Simulation summary

Task: estimate the HSE result for LiVPtCd (space group F-43m).
Answer: volume 14.9 Å³ per atom

Q: What does GGA-PBEsol give for trigonal PbInScCl₆ (space group P312, trigonal) (+1% uniaxial strain along [0001])?
A: The volume is 30.8 Å³ per atom.

Task: estimate the PET-OMAD-S (machine-learned potential) result for rhombohedral Al₅GaInSb₇ (space group R3m, rhombohedral).
Answer: volume 29.8 Å³ per atom

Task: estimate the ωB97X result for trigonal Hg₂Cd₂SSe₃ (space group P3m1, trigonal).
Answer: calculated smallest direct gap 4.724 eV

Q: What does r2SCAN+SOC give for orthorhombic W₂ZrC₂ (space group Immm, orthorhombic)?
A: The density of states within about 0.2 eV of the Fermi level is 0.450 states/eV per atom.

Task: estimate the HSE result for rhombohedral Zn₃Cd₂SSe₄ (space group R3m, rhombohedral).
Answer: calculated band gap 1.84 eV

Task: estimate the BLYP result for YAg3Al2 (space group Cmmm) (remark: doubtful: it includes the strain energy of another functional's geometry).
Answer: formation energy -0.32 eV per atom

Task: estimate the optB88-vdW result for rhombohedral W₅Al₂ (space group R3̄m, rhombohedral).
Answer: density of states within about 0.2 eV of the Fermi level 0.767 states/eV per atom